Compound  Case  Theory  Remark  Result
bare (-111) surface of monoclinic HfO2  surface Hf atom (bonded to 6 O, and to N of the adsorbate; 1.3 Å below the adsorbate-free surface's top heavy atom; one of 2 alike) beside reacted benzotriazole (split into C6H4N3 (on Hf) and H (on O)), surface coverage 0.76 nm⁻²  r²SCAN ΔSCF on r²SCAN+rVV10 geometries  its lab check passed, but had no case like this; its calibration, in a metal, may not carry over; other products may be lower; less sure for a transition metal in a compound  BE(Hf 4f7/2) relative to E_vac of the surface prior to adsorption (single-line experimental calibration) 21.49 eV
amorphous SiO2 surface model (OH coverage = 4.1 nm⁻²)  band of the Si-O stretch of OH bonded to Si (mixed with the motion of the slab's own bonds; the higher in wavenumber of 2 such; 2 modes per cell) at the reacting site after the step O-H* + SiMe2(NMe2)2 → O-SiMe(NMe2)2* + CH4, simulation cell of 1.5 nm²  r²SCAN+rVV10  one small patch, and a learned potential made the glass; the product may have lower forms  contribution of the assigned motion to the band 69 %